1. gas-phase silylation Ni(EtCp)2 + SiH4 → Ni(EtCp)(SiH3) + EtCpH, EtCpH: 1-ethylcyclopentadiene: transition-state theory with Eckart tunneling on r²SCAN-D4//ωB97X-D3(BJ) (remark: not checked against measurements) log10 rate constant (cm3 molecule-1 s-1, 100 °C, high-P limit) -32.4, log10 rate constant (cm3 molecule-1 s-1, 200 °C, high-P limit) -28.4, log10 rate constant (cm3 molecule-1 s-1, 300 °C, high-P limit) -25.7, log10 rate constant (cm3 molecule-1 s-1, 400 °C, high-P limit) -23.8
2. the gas-phase protolysis BCl(OH)2 + H2O → B(OH)3 + HCl: transition-state theory with Eckart tunneling on r²SCAN-D4//ωB97X-D3(BJ) (remark: the same calculation in ωB97M-V missed its lab check on rates) log10 rate constant (cm3 molecule-1 s-1, 100 °C, high-P limit) -18.8, log10 rate constant (cm3 molecule-1 s-1, 200 °C, high-P limit) -17.6, log10 rate constant (cm3 molecule-1 s-1, 300 °C, high-P limit) -16.8, log10 rate constant (cm3 molecule-1 s-1, 400 °C, high-P limit) -16.2
3. gas-phase abstraction Cu(hfac)(cod) + H → Cu(cyclo[CH2CH2CHCHCH2CHCHCH])(hfac) + H2, cod: 1,5-cyclooctadiene, hfac: hexafluoroacetylacetonate: transition-state theory with Eckart tunneling on PW6B95-D3(BJ)//ωB97X-D3(BJ) (remark: not checked against measurements) log10 rate constant (cm3 molecule-1 s-1, 100 °C, high-P limit) -11.9, log10 rate constant (cm3 molecule-1 s-1, 200 °C, high-P limit) -11.7, log10 rate constant (cm3 molecule-1 s-1, 300 °C, high-P limit) -11.5, log10 rate constant (cm3 molecule-1 s-1, 400 °C, high-P limit) -11.3
4. the gas-phase oxidative addition Ir(hfac)(CO)2 + CH3CH2I → Ir(C2H5)(hfac)I(CO)2, hfac: hexafluoroacetylacetonate: transition-state theory with Eckart tunneling on r²SCAN-D4//ωB97X-D3(BJ) (remark: the same calculation in ωB97M-V missed its lab check on rates; may be far slower at low pressure; backside and radical paths weren't searched) log10 rate constant (cm3 molecule-1 s-1, 100 °C, high-P limit) -33.4, log10 rate constant (cm3 molecule-1 s-1, 200 °C, high-P limit) -29.6, log10 rate constant (cm3 molecule-1 s-1, 300 °C, high-P limit) -27.1, log10 rate constant (cm3 molecule-1 s-1, 400 °C, high-P limit) -25.3
5. gas-phase silylation Ti(CH3)2Cp2 + Si2H6 → Ti(SiH3)(CH3)Cp2 + SiH3CH3: transition-state theory with Eckart tunneling on PW6B95-D3(BJ)//ωB97X-D3(BJ) (remark: not checked against measurements; part of the path wasn't followed, so the barrier may be higher) log10 rate constant (cm3 molecule-1 s-1, 100 °C, high-P limit) -39.9, log10 rate constant (cm3 molecule-1 s-1, 200 °C, high-P limit) -34.6, log10 rate constant (cm3 molecule-1 s-1, 300 °C, high-P limit) -31.2, log10 rate constant (cm3 molecule-1 s-1, 400 °C, high-P limit) -28.7
6. protonolysis reaction MoO2(CH3O)Cl(g) + CH3OH(g) → MoO2(CH3O)2(g) + HCl(g): transition-state theory with Eckart tunneling on ωB97M-V//ωB97X-D3(BJ) (remark: this method missed its lab check on rates) log10 rate constant (cm3 molecule-1 s-1, 100 °C, high-P limit) -18.6, log10 rate constant (cm3 molecule-1 s-1, 200 °C, high-P limit) -17.8, log10 rate constant (cm3 molecule-1 s-1, 300 °C, high-P limit) -17.2, log10 rate constant (cm3 molecule-1 s-1, 400 °C, high-P limit) -16.8
7. gas-phase protolysis Ti(N(CH3)2)3Cp + CH3OH → Ti(N(CH3)2)2(CH3O)Cp + HN(CH3)2: transition-state theory with Eckart tunneling on PW6B95-D3(BJ)//ωB97X-D3(BJ) (remark: the same calculation in ωB97M-V missed its lab check on rates) log10 rate constant (cm3 molecule-1 s-1, 100 °C, high-P limit) -18.9, log10 rate constant (cm3 molecule-1 s-1, 200 °C, high-P limit) -18.3, log10 rate constant (cm3 molecule-1 s-1, 300 °C, high-P limit) -17.8, log10 rate constant (cm3 molecule-1 s-1, 400 °C, high-P limit) -17.5
8. protonolysis reaction In(CH3)3(g) + CH3SH(g) → In(CH3S)(CH3)2(g) + CH4(g): transition-state theory with Eckart tunneling on PBE0-D3(BJ)//ωB97X-D3(BJ) (remark: the same calculation in ωB97M-V missed its lab check on rates) log10 rate constant (cm3 molecule-1 s-1, 100 °C, high-P limit) -18.1, log10 rate constant (cm3 molecule-1 s-1, 200 °C, high-P limit) -17.4, log10 rate constant (cm3 molecule-1 s-1, 300 °C, high-P limit) -16.9, log10 rate constant (cm3 molecule-1 s-1, 400 °C, high-P limit) -16.5
9. the gas-phase abstraction Ni(tmeda)Cl2 + Cl → Ni(CH3N(CH2)CH2CH2N(CH3)CH3)Cl2 + HCl, tmeda: tetramethylethylenediamine: transition-state theory with Eckart tunneling on ωB97M-V//ωB97X-D3(BJ) (remark: not checked against measurements; spin-contaminated; part of the path wasn't followed, so the barrier may be higher; a lower saddle may exist) log10 rate constant (cm3 molecule-1 s-1, 100 °C, high-P limit) -22.4, log10 rate constant (cm3 molecule-1 s-1, 200 °C, high-P limit) -20.5, log10 rate constant (cm3 molecule-1 s-1, 300 °C, high-P limit) -19.1, log10 rate constant (cm3 molecule-1 s-1, 400 °C, high-P limit) -18.2
10. vapor-phase ligand metathesis of Ta(CH3)3Cl2 with Ga(CH3)3 giving Ta(CH3)4Cl and Ga(CH3)2Cl: transition-state theory with Eckart tunneling on PBE0-D3(BJ)//ωB97X-D3(BJ) (remark: not checked against measurements; a lower saddle may exist) log10 rate constant (cm3 molecule-1 s-1, 100 °C, high-P limit) -18.1, log10 rate constant (cm3 molecule-1 s-1, 200 °C, high-P limit) -17.5, log10 rate constant (cm3 molecule-1 s-1, 300 °C, high-P limit) -17.0, log10 rate constant (cm3 molecule-1 s-1, 400 °C, high-P limit) -16.7
11. the gas-phase protolysis WBr5 + CH3OH → W(CH3O)Br4 + HBr: transition-state theory with Eckart tunneling on PW6B95-D3(BJ)//ωB97X-D3(BJ) (remark: the same calculation in ωB97M-V missed its lab check on rates; strong spin-orbit coupling is left out) log10 rate constant (cm3 molecule-1 s-1, 100 °C, high-P limit) -15.2, log10 rate constant (cm3 molecule-1 s-1, 200 °C, high-P limit) -15.1, log10 rate constant (cm3 molecule-1 s-1, 300 °C, high-P limit) -14.9, log10 rate constant (cm3 molecule-1 s-1, 400 °C, high-P limit) -14.8
12. formation of SiCl(CH3)2(N(CH3)2) and Si(CH3)4 by gas-phase ligand metathesis of Si(CH3)3(N(CH3)2) with SiCl(CH3)3: transition-state theory with Eckart tunneling on PBE0-D3(BJ)//ωB97X-D3(BJ) (remark: not checked against measurements) log10 rate constant (cm3 molecule-1 s-1, 100 °C, high-P limit) -45.0, log10 rate constant (cm3 molecule-1 s-1, 200 °C, high-P limit) -38.8, log10 rate constant (cm3 molecule-1 s-1, 300 °C, high-P limit) -34.8, log10 rate constant (cm3 molecule-1 s-1, 400 °C, high-P limit) -32.0
13. protonolysis reaction WO(CH3O)3Cl(g) + CH3OH(g) → WO(CH3O)4(g) + HCl(g): transition-state theory with Eckart tunneling on ωB97M-V//ωB97X-D3(BJ) (remark: this method missed its lab check on rates) log10 rate constant (cm3 molecule-1 s-1, 100 °C, high-P limit) -15.2, log10 rate constant (cm3 molecule-1 s-1, 200 °C, high-P limit) -15.2, log10 rate constant (cm3 molecule-1 s-1, 300 °C, high-P limit) -15.1, log10 rate constant (cm3 molecule-1 s-1, 400 °C, high-P limit) -15.1
14. abstraction reaction GeH4 + O → GeH3 + OH in the gas phase: transition-state theory with Eckart tunneling on r²SCAN-D4//ωB97X-D3(BJ) log10 rate constant (cm3 molecule-1 s-1, 100 °C, high-P limit) -9.2, log10 rate constant (cm3 molecule-1 s-1, 200 °C, high-P limit) -9.2, log10 rate constant (cm3 molecule-1 s-1, 300 °C, high-P limit) -9.2, log10 rate constant (cm3 molecule-1 s-1, 400 °C, high-P limit) -9.3
15. vapor-phase ligand metathesis of InF3 with SiCl(CH3)3 giving InClF2 and SiF(CH3)3: transition-state theory with Eckart tunneling on ωB97M-V//ωB97X-D3(BJ) (remark: not checked against measurements; overstated, as the saddle lies below the reactants) log10 rate constant (cm3 molecule-1 s-1, 100 °C, high-P limit) -9.6, log10 rate constant (cm3 molecule-1 s-1, 200 °C, high-P limit) -10.1, log10 rate constant (cm3 molecule-1 s-1, 300 °C, high-P limit) -10.8, log10 rate constant (cm3 molecule-1 s-1, 400 °C, high-P limit) -11.3
16. protonolysis reaction WO2(OH)Cl(g) + H2O(g) → WO2(OH)2(g) + HCl(g): transition-state theory with Eckart tunneling on PW6B95-D3(BJ)//ωB97X-D3(BJ) (remark: the same calculation in ωB97M-V missed its lab check on rates) log10 rate constant (cm3 molecule-1 s-1, 100 °C, high-P limit) -20.0, log10 rate constant (cm3 molecule-1 s-1, 200 °C, high-P limit) -18.7, log10 rate constant (cm3 molecule-1 s-1, 300 °C, high-P limit) -17.8, log10 rate constant (cm3 molecule-1 s-1, 400 °C, high-P limit) -17.1